First-principles data

InGaZnO4 in the amorphous phase, O atom (bonded to 2 Ga and 1 Zn; 3.92 Å from the defect) at interstitial H (charge -1; as a hydroxyl; nearest metals Zn at 2.3 Å, Zn at 2.5 Å, Zn at 2.6 Å, In at 2.7 Å and Ga at 3.3 Å)
functional: HSE06 on r2SCAN geometries
remark: such values missed their lab check; a learned potential made the glass; it may ionize in a larger cell; metals trap two of the electrons, and in HSE06 such forms are almost never as stable as charge +1
nuclear quadrupole coupling constant C_Q of ¹⁷O: 5.62 MHz